| compound | space group | functional | shear sound speed (polycrystalline) [km s⁻¹] | elastic-constant Debye temperature T_D [K] |
|---|---|---|---|---|
| orthorhombic Pt4Zn3Au | Fmm2 | PET-OMAD-S (machine-learned potential) | 1.595 | 219.4 |